SevenNet-0 (machine-learned potential) gives the (010) surface of CoCuSi2 (Pmc21) (17.3 Å film) a γ<sub>surf</sub> of 1.37 J m⁻².
PBE+D3(BJ) gives a (11-20) slab of lanthanum oxyselenide (#164) (4.0 Å thick) (remark: doubtful: it includes the strain energy of another functional's geometry) a γ<sub>surf</sub> of 0.99 J m⁻².
LDA predicts that a (110) slab of niobium (#229) (11.5 Å thick) has a γ<sub>surf</sub> of 2.44 J m⁻². When Nb (Im-3m) is measured, the mean surface energy is 2.1 J/m² (high temperature, printed temperature unit doubtful).
MACE-MPA-0 (machine-learned potential) predicts that a (10-10) slab of gallium selenide (#194) (13.1 Å thick) has a γ<sub>surf</sub> of 0.22 J m⁻².
PBE gives the (0001) surface of corundum-type In2O3 (R-3c) (4.9 Å film) a γ<sub>surf</sub> of 1.06 J m⁻².
vdW-DF-C09 gives the (11-20) surface of Al2NP (P3m1) (6.9 Å film) (remark: doubtful: it includes the strain energy of another functional's geometry) a γ<sub>surf</sub> of 0.74 J m⁻².
SevenNet-l3i5 (machine-learned potential) predicts that a (11-20) slab of AlGaPSb (#160) (6.2 Å thick) has a γ<sub>surf</sub> of 0.52 J m⁻².
PBE gives a (100) slab of LaAl<sub>4</sub> intermetallic (#139) (8.7 Å thick) a γ<sub>surf</sub> of 0.90 J m⁻².